We ran PBEsol on MgY3Ga2 (P4/mmm, #123) and found that its mean density of states in a window of roughly ±0.2 eV centred on E_F is 0.639 states/eV per atom, its Hill shear modulus is 33.57 GPa, its aggregate Young's modulus Y (VRH) is 84.99 GPa, its elastic stiffness coefficient c11 is 87.39 GPa, its elastic stiffness coefficient c12 is 46.41 GPa and its elastic stiffness coefficient c13 is 50.27 GPa. When Sc4SnSe3 (Cmmm, #65) (same cell size and shape as Sc4GeSe3) is calculated with MVS, the mean density of states in a window of roughly ±0.2 eV centred on E_F is 0.409 states/eV per atom. We ran PBEsol on Ag2VPO6 (C2/m, #12) (+1% (100) biaxial strain) (remark: doubtful) and found that its CBM effective mass is 3.77 m₀. When chalcopyrite silver indium selenide (I-42d, #122) is calculated with B1WC, the calculated band-gap energy is 0.9 eV. Experimentally, it has a band gap of 1.18 eV. When Rh5Ni2 (I4/mmm) (at 8 GPa) is calculated with PET-OMat-S (machine-learned potential), the cell volume per atom is 13 A^3/atom. When VMnIrAu (Pmmm, #47) is calculated with r²SCAN+rVV10 (remark: doubtful), the softest optical mode frequency at q = 0 (negative if unstable) is 97.00 cm-1. When half-Heusler YNiSb (+1.6% equibiaxial strain in (001), other strain components zero) is calculated with r2SCAN, the reciprocal of the direction-averaged inverse hole effective mass is 0.217 m₀, the strain energy is 7.798 meV per atom and the direction-averaged in-plane stress σ_ip (positive for tension) is 3.656 GPa. We ran r2SCAN on Li3YBi2 (P-3m1) and found that its calculated band-gap energy is 0.0 eV. We ran LDA on La4Li4SiGe3 (C2, #5) (same cell size and shape as La4Zn4SiGe3) and found that its mean density of states in a window of roughly ±0.4 eV centred on E_F is 0.872 states/eV per atom. We ran r2SCAN on AuCu (Pm-3m, #221) and found that its mean density of states in a window of roughly ±0.2 eV centred on E_F is 0.291 states/eV per atom and its avg. Fermi velocity v_F is 11.26 10⁵ m/s. When Rh3Co (Pm-3m, #221) (-1.5% uniaxial deformation along [110]) is calculated with PBEsol, the mean density of states in a window of roughly ±0.2 eV centred on E_F is 1.537 states/eV per atom, the avg. Fermi velocity v_F is 3.344 10⁵ m/s, the electron spin polarization in an energy window around E_F is 4.69 %, the largest on-site spin moment is 1.739 μ_B, the MAE per atom (> 0 for easy axis) is 0.007 meV per atom and the MAE per unit volume (positive for easy-axis anisotropy) is 0.084 MJ/m³. We ran WC on an ultrathin sheet of nickel oxide and found that its net magnetic moment μ is 0.5 μB per atom.